Calculated properties

According to r2SCAN+rVV10, BiNaPaS₄ [No. 74] has a density of states effective mass for electrons of 6.4 m_0, a NC (300 K) of 4.1e+20 cm^-3, a ΔE to next CB (same spin) of 0.00 eV, a density of states effective mass of holes of 25 m_0, a 300 K effective density of valence-band states NV of 3.2e+21 cm^-3 and a separation of the two highest valence bands in the VBM spin channel of 0.00 eV.